{"formula": "trirutile LiV2F6", "xc": "r2SCAN+U", "max. atomic moment [Bohr magnetons]": 1.92, "μ0M [T]": 0.58, "absolute DOS spin polarization at EF [%]": 100, "ferromagnetic stabilization energy relative to the lowest competing magnetic order [meV per magnetic atom]": 13}